{"compound": "TiP-type zirconium monoarsenide", "system": "applied [112̄0]–[0001] shear of +1.8%", "method": "HSE12", "average DOS within approximately ±0.2 eV of the Fermi level [states/eV per atom]": 0.231}
{"compound": "Au₃Ag₂", "space_group": "No. 12", "system": "pressure: 8 GPa", "method": "rVV10", "average DOS within approximately ±0.2 eV of the Fermi level [states/eV per atom]": 0.259}
{"compound": "IrNiIn₄", "space_group": "No. 123", "method": "AM05", "average DOS within approximately ±0.2 eV of the Fermi level [states/eV per atom]": 0.467}
{"compound": "Li₂Ga", "space_group": "No. 63", "system": "[010] axis strained uniaxially by +2%", "method": "LDA (VWN)", "average DOS within approximately ±0.2 eV of the Fermi level [states/eV per atom]": 0.241}
{"compound": "Ti₂WNi", "space_group": "No. 225", "system": "[001] axis strained uniaxially by +1.5%", "method": "TM", "average DOS within approximately ±0.2 eV of the Fermi level [states/eV per atom]": 0.498, "average electron speed at the Fermi level [10⁵ m/s]": 3.032, "strain-induced change in total energy [meV/atom]": 1.853, "uniaxial stress (tension positive) [GPa]": 2.911}
{"compound": "TaNiRhZn", "space_group": "I-4m2", "system": "on the lattice of TaIrRhZn", "method": "DFT (PBEsol)", "average DOS within approximately ±0.2 eV of the Fermi level [states/eV per atom]": 0.812, "average electron speed at the Fermi level [10⁵ m/s]": 1.974, "largest atomic spin magnetic moment [μB]": 0.000, "unscreened plasma frequency along c [eV]": 2.839, "out-of-plane (c-axis) ρλ product [10⁻¹⁶ Ω m²]": 18.76}
{"compound": "ZrNi₂Si₂", "space_group": "No. 139", "system": "in the TaNi₂Si₂ lattice", "method": "hybrid DFT (HSE06)", "average DOS within approximately ±0.2 eV of the Fermi level [states/eV per atom]": 0.457}
{"compound": "Zr2TaIr", "space_group": "P42/mmc", "method": "HSEsol", "average DOS within approximately ±0.2 eV of the Fermi level [states/eV per atom]": 0.778}
{"compound": "BaZn₃Si", "space_group": "No. 160", "method": "hybrid DFT (HSE06)", "average DOS within approximately ±0.2 eV of the Fermi level [states/eV per atom]": 0.467}
{"compound": "HfTeSe", "space_group": "No. 12", "system": "biaxial ε_∥ = +1.5%, (100) plane", "method": "DFT-LDA", "average DOS within approximately ±0.2 eV of the Fermi level [states/eV per atom]": 0.099}
{"compound": "Nb₃Mo₅", "space_group": "No. 38", "method": "TM", "average DOS within approximately ±0.2 eV of the Fermi level [states/eV per atom]": 0.565}
{"compound": "PdIn2", "space_group": "I4/mcm", "system": "+1.6% biaxial strain in the (100) plane", "method": "vdW-DF-cx", "average DOS within approximately ±0.2 eV of the Fermi level [states/eV per atom]": 0.387}
{"compound": "ZrAg2In", "space_group": "P4mm", "method": "MS1", "average DOS within approximately ±0.2 eV of the Fermi level [states/eV per atom]": 0.581, "average electron speed at the Fermi level [10⁵ m/s]": 4.693}
{"compound": "B2NAs", "space_group": "R3m", "method": "DFT (PBEsol)", "average DOS within approximately ±0.2 eV of the Fermi level [states/eV per atom]": 0.069}
{"compound": "TiMo₂Pt", "space_group": "No. 40", "method": "LDA (VWN)", "average DOS within approximately ±0.2 eV of the Fermi level [states/eV per atom]": 1.012}
{"compound": "rhodium aluminide", "space_group": "No. 131", "method": "optPBE-vdW", "average DOS within approximately ±0.2 eV of the Fermi level [states/eV per atom]": 0.695}
{"compound": "TiCo₃Ga₄", "space_group": "No. 123", "system": "in the MnCo₃Ga₄ lattice", "method": "PBEsol+SOC", "remark": "doubtful: a control may not isolate what it is meant to, or may not be quite as described", "average DOS within approximately ±0.2 eV of the Fermi level [states/eV per atom]": 0.651}
{"compound": "ZrTi2VN4", "space_group": "R3m", "method": "optB88-vdW", "average DOS within approximately ±0.2 eV of the Fermi level [states/eV per atom]": 0.523}
{"compound": "BaPdZn₂", "space_group": "No. 166", "system": "biaxial ε_∥ = +1.2%, (0001) plane", "method": "DFT (PBEsol)", "average DOS within approximately ±0.2 eV of the Fermi level [states/eV per atom]": 0.592, "average electron speed at the Fermi level [10⁵ m/s]": 4.993, "strain-induced change in total energy [meV/atom]": 3.034, "average in-plane stress (σ_xx + σ_yy)/2 (tensile > 0) [GPa]": 1.762}
{"compound": "Ga₃PSb₂", "space_group": "No. 156", "system": "pressure: 0.5 GPa", "method": "DFT (r2SCAN)", "average DOS within approximately ±0.2 eV of the Fermi level [states/eV per atom]": 0.029}
{"compound": "Zr₃Al", "space_group": "No. 59", "system": "in the Zr₃Sn lattice", "method": "AM05", "remark": "doubtful: the average over energy may be far from the value at the Fermi level itself, and can even change the other way", "average DOS within approximately ±0.2 eV of the Fermi level [states/eV per atom]": 0.992}
{"compound": "MgSnHg₂S₄", "space_group": "No. 8", "method": "PBEsol+D3(BJ)", "average DOS within approximately ±0.2 eV of the Fermi level [states/eV per atom]": 0.081}
{"compound": "Cd₂AuZn₃", "space_group": "No. 166", "method": "r2SCAN-L", "average DOS within approximately ±0.2 eV of the Fermi level [states/eV per atom]": 0.258}
{"compound": "ZrPtSe₂Te₂", "space_group": "No. 156", "system": "[112̄0] axis strained uniaxially by -0.75%", "method": "DFT (r2SCAN)", "average DOS within approximately ±0.2 eV of the Fermi level [states/eV per atom]": 0.163}